[r2SCAN+D3(BJ)] Li4CuNBr2 in No. 71, S replacing Br (S_Br), site fraction 1/10: total spin magnetic moment of the cell = 1 μB, largest local magnetic moment (spin contribution) = 0.120 μB
[HSE12] Cd5HgSe4Te2 in No. 8: calculated max. energy gap near EF = 1.341 eV, calculated gap between the highest occupied and lowest unoccupied levels = 1.341 eV